HSE run on V_Ga close to the interface of Al2O3 on the Ga-terminated (001) face of GaAs, 9.0 Å into the GaAs from interface 2, the lower cation-terminated (001) face of GaAs against Al2O3, at a site bonded to 4 As, Fermi level at the VBM of GaAs, against α-Ga (remark: one site in one model; the defect moves or rebonds away from this site; not converged with the cell's size; a hybrid's energy for a metal is a doubtful reference; not checked against measurements) finished: formation energy (charge +1) = 3.22 eV, formation energy (charge 0) = 4.12 eV
rev-vdW-DF2 run on SiH3Cl adsorbed on Si-terminated NbSi2(10-12) precovered with 16.3 F per nm², 1.53 nm² cell (remark: this method missed its lab check on clean surfaces; the surface itself rearranges; an adsorbed state may be short-lived; it may split as it lands; the layer has a lower arrangement that the search missed; may include a further rebuilding of the surface) finished: adsorption energy (negative if bound) = -0.27 eV
r²SCAN run on amorphous In-Ga oxide (In:Ga = 2:1), O atom (bonded to 3 In; 2.56 Å from the defect) at an O vacancy holding one H (charge +1; as H on metal; the missing O was bonded to 4 In; nearest metals In at 2.0 Å, In at 2.2 Å, In at 2.3 Å, In at 2.6 Å and In at 3.6 Å) (remark: not checked against measurements; a learned potential made the glass; without the cell's charged background, about 0.2 eV higher per unit of positive charge; with the core hole its sign may differ) finished: initial-state O 1s binding-energy shift (relative to its element's mean in the defect-free film) = 0.01 eV, initial-state O 1s binding-energy shift (relative to the same atom without the defect) = 0.26 eV
GGA-PBEsol run on W at the Cu(111)/TiN(111) coincidence interface with N-terminated TiN, one solute atom per 0.66 nm², with TiN strained -2.4% and -2.4% to fit a 4:3 surface-cell match at 30° rotation (remark: not checked against measurements; an idealized interface, with no sites tried inside the TiN; the two sides sheared, so it depends on the coverage) finished: segregation energy from a substitutional site in bulk Cu (negative if bound) (most stable site) = -2.00 eV
HSE06-D3(BJ)//r²SCAN+rVV10 with a ωB97M-V cluster correction run on Si(100)-(2×1), with one H on each dimer atom, etch step (*Si)2(*SiH)Si(NH2) + HCl(g) → (*Si)2SiCl(NH2) + *SiH2 (HCl breaking the Si-Si dimer bond), 1.18 nm² cell (remark: not checked against measurements; a proton is already shared or passed in the adsorbed state) finished: adsorption energy before reaction (negative if bound) = -0.57 eV
LAK ΔSCF on r²SCAN geometries run on non-crystalline In–Ga–Zn oxide with [In]:[Ga]:[Zn] = 1:1:4, O atom (of a hydroxyl; neighbours Ga at 1.87 Å (which has 4 O), Zn at 2.10 Å (4 O), Zn at 2.25 Å (4 O); H at 0.986 Å; 0.99 Å from the defect) at interstitial H (charge -1; as a hydroxyl; nearest metals Ga at 2.4 Å, Ga at 2.6 Å, Ga at 2.6 Å, Zn at 2.7 Å and Zn at 2.8 Å) (remark: a learned potential made the glass; it may ionize in a larger cell; metals trap two of the electrons, and in HSE06 such forms are almost never as stable as charge +1; includes a lasting rearrangement of the glass; without the cell's charged background, about 0.2 eV higher per unit of positive charge) finished: core-level O 1s binding-energy shift (relative to its element's mean in the defect-free film) = 2.14 eV
r²SCAN run on InAs (F-43m), in shear on (111) along [11-2], other stresses relaxed finished: distance between the In-As neighbours that the load stretches most (at 0% shear strain) = 2.646 Å, distance between the In-As neighbours that the load stretches most (at 1.4% shear strain) = 2.646 Å, distance between the In-As neighbours that the load stretches most (at 3.5% shear strain) = 2.647 Å, distance between the In-As neighbours that the load stretches most (at 7% shear strain) = 2.650 Å, distance between the In-As neighbours that the load stretches most (at 10.5% shear strain) = 2.654 Å, distance between the In-As neighbours that the load stretches most (at 14% shear strain) = 2.660 Å
HSE run on wurtzite aluminum nitride (P63mc), Ca_{Al}–Sc_{Al} complex, charge 0, spin 1/2, about C1 symmetry, nucleus: Sc with 5 N at 2.01 to 2.88 Å, part of the defect, 4.0 Å from the atom with the most spin (remark: transition-metal guests' couplings missed their lab check) finished: isotropic ⁴⁵Sc hyperfine coupling a = -0.58 MHz, axial ⁴⁵Sc hyperfine coupling b (A∥ = a + 2b) = 0.28 MHz
HSE run on wurtzite GaN (P63mc), Li on Ga's site next to interstitial F, net spin 0 μB at charge +1 and 1 μB at charge 0 (remark: the same atoms are lower as another defect; the spin is unsure; may be a broken-symmetry spin state; from an extrapolated curve; such values missed their lab check) finished: relaxation energy (charge +1, from the geometry of charge 0) = 0.73 eV, Huang Rhys factor (charge +1, from the geometry of charge 0) = 22
rev-vdW-DF2 run on reaction Hf(N(CH3)2)2(NH3)(Cp)* → Hf(N(CH3)2)2(NH2)(Cp)* + H* on Hf/N-terminated HfN(100) (remark: this method puts whole depositions too far uphill) finished: reaction energy (each species adsorbed separately) = -1.52 eV
r²SCAN run on non-crystalline In–Ga–Zn oxide with [In]:[Ga]:[Zn] = 4:1:1, O atom (bonded to 3 In; 3.94 Å from the defect) at interstitial H (charge -1; as H on metal; nearest metals Zn at 1.8 Å, In at 1.8 Å, Zn at 3.2 Å, Ga at 3.4 Å and Ga at 3.7 Å) (remark: such values missed their lab check; a learned potential made the glass; usually not the lowest form at this charge; includes a lasting rearrangement of the glass) finished: quadrupole coupling C_Q of ¹⁷O = 4.03 MHz, field-gradient asymmetry η = 0.53
PBEsol ΔSCF on r²SCAN+rVV10 geometries run on bare monoclinic HfO2(001), surface O atom (bonded to H and 2 Hf; 0.2 Å above the adsorbate-free surface's top heavy atom) beside reacted HCOOH (split into CHO2 (on Hf) and H (on O)), coverage 0.95 per nm² (remark: its lab check passed, but had no case like this; the surface is metastable, as it has a lower form; other products may be lower) finished: core-level O 1s binding energy (from the vacuum level of the adsorbate-free surface, calibrated to one measured line) = 537.70 eV, core-level O 1s binding-energy shift (relative to the substrate's own line) = 1.52 eV